Computed values

Sc-Zr-Sn compound ScZr2Sn (space group P4/mmm, No. 123); r2SCAN; ε1 at 633 nm -3.5; imaginary permittivity ε″ at 633 nm 14